| compound | space group | functional | specific surface energy [J m-2] |
|---|---|---|---|
| (111) Ir1 Sm4 Tl1 surface | F-43m, #216 | DFT (r2SCAN) | 1.0 |